orthorhombic Au2Al(010) surface in Cmc21, No. 36, 4.4 Å thick film by HISS (remark: doubtful: it includes the strain energy of another functional's geometry) → specific surface energy 1.1 J/m^2